Calculated properties

DFT-LDA predicts that a neutral Cl vacancy in MgAgCl3 (R-3) (40-atom cell, from the pure elements) (remark: doubtful: it includes the strain energy of another functional's geometry) has a formation energy of 3.87 eV.
r2SCAN+SOC gives a neutral gallium vacancy defect (Vac_Ga) (site 1 of 3) in Ba₂MgZn₃Ga₄ (P-4m2) (30-atom supercell, referenced to the pure elements) (remark: doubtful: it includes the strain energy of another functional's geometry) a formation energy of 0.94 eV.
DFT (PBEsol) predicts that a neutral copper-on-molybdenum antisite defect (Cu_Mo) in Ti₃Mo₂Cu (P4/mmm) (24-atom supercell, referenced to the pure elements) has a formation energy of -0.10 eV.
DFT-LDA gives a neutral copper vacancy defect (Vac_Cu) (next to 8 Cu and 4 Ni) in NiCu₄ (I4/mmm) (Ni-rich case, periodic cell with 25 atoms) (remark: doubtful: it includes the strain energy of another functional's geometry) a formation energy of 1.73 eV.
DFT (PBEsol) gives a neutral In vacancy in InGa2AlAs4 (I-4) (40-atom cell, from the pure elements) a formation energy of 3.40 eV.
DFT (PBEsol) gives a neutral helium interstitial (Heᵢ) in HgSnAs₂ (I-42d) (32-atom supercell, referenced to the pure elements) a formation energy of 0.56 eV.
HSE06 hybrid DFT gives a neutral indium vacancy defect (Vac_In) in In₄Sn₅ (I4/mmm) (In-rich case, periodic cell with 27 atoms) (remark: doubtful: it includes the strain energy of another functional's geometry) a formation energy of 0.36 eV.
r2SCAN+rVV10 predicts that a neutral native oxygen interstitial (Oᵢ) in murdochite-type Mg₆MnO₈ (30-atom supercell, referenced to the pure elements) (remark: doubtful: it includes the strain energy of another functional's geometry) has a formation energy of 2.33 eV.
r2SCAN meta-GGA predicts that a neutral cobalt-on-titanium antisite defect (Co_Ti) (next to 4 Co, 1 Rh and 9 Ti) in Ti₄RhCo (P4/mmm) (24-atom supercell, referenced to the pure elements) (remark: doubtful) has a formation energy of 0.84 eV.
r2SCAN+D3(BJ) predicts that a neutral calcium vacancy defect (Va_Ca) (site 2 of 3) in Ca₅VO₆ (C2/m) (36-atom supercell, referenced to the pure elements) (remark: not the ground state; doubtful: it includes the strain energy of another functional's geometry) has a formation energy of 3.18 eV.
SevenNet-l3i5 (machine-learned potential) predicts that a neutral native silicon interstitial (Siᵢ) in La₂Pt₄AlSi₃ (C222) (30-atom supercell, referenced to the pure elements) has a formation energy of 1.56 eV.
HSE06 hybrid DFT gives a neutral molybdenum vacancy defect (Vac_Mo) in Mo₂Ru₃Si₃Ge₂ (P2/m) (30-atom supercell, referenced to the pure elements) (remark: doubtful: it includes the strain energy of another functional's geometry) a formation energy of 0.25 eV.
optB88-vdW gives a neutral oxygen interstitial (Oᵢ) in Nb₁₅In (Pm-3m) (In-rich case, periodic cell with 32 atoms) (remark: doubtful: it includes the strain energy of another functional's geometry) a formation energy of -3.69 eV.
DFT (PBEsol) predicts that a neutral zirconium vacancy defect (Vac_Zr) (next to 3 C) in Zr₃InCN (P-3m1) (36-atom supercell, referenced to the pure elements) has a formation energy of 5.55 eV.
r2SCAN meta-GGA predicts that a neutral native sulfur interstitial (Sᵢ) in copper(I) tetrathiophosphate (Cu₃PS₄) (P-43m) (32-atom supercell, referenced to the pure elements) has a formation energy of 2.21 eV.
DFT-LDA predicts that a neutral F interstitial in CuGaSiO4 (I212121) (28-atom cell, from the pure elements) (remark: doubtful: it includes the strain energy of another functional's geometry) has a formation energy of -2.59 eV.